Simulation summary

formula; space group; system; functional; remark; enthalpy of formation [eV/atom]
Sn2PtS6; -; freestanding sheet; GGA-PBEsol; -; -0.46
orthorhombic Fe2MnNiGe8; Immm; -; GGA-PBEsol; -; -0.05
monoclinic Ru6AgCu; C2/m; -; HSE; -; 0.52
TaNbW2Ru4Co8; I4mm; -; GGA-PBEsol; -; -0.13
hexagonal W2MoS4Se2; P-6m2; -; HSE; doubtful: it includes the strain energy of another functional's geometry; -0.82
Mg6TiO8; Fm-3m; -; TM; -; -2.89
trigonal FeAu3C6N6; P-31m; -; mBEEF; doubtful: it includes the strain energy of another functional's geometry; 0.37
Cd4S2SeTe; R3m; -; AM05; doubtful: it includes the strain energy of another functional's geometry; -0.44
Hf4CoNi3Si4; Pmm2; -; PET-OMat-S (machine-learned potential); -; -0.42
triclinic Cu2AlGaSSe3; P1; -; GGA-PBEsol; -; -0.58
monoclinic Sr2YRuO6; C2/m; -; WC; -; -2.54
orthorhombic In7AlP8; Pmm2; -; GGA-PBEsol; -; 0.06
Pt5Al7; Amm2; -; LDA; doubtful: it includes the strain energy of another functional's geometry; -0.75
cubic FrKLaAgCl6; F-43m; -; TM; -; -1.91
cubic WCo3; Pm-3n; -; HSE; -; 0.33
rhombohedral GeIrF6; R-3; -; r²SCAN; -; -1.84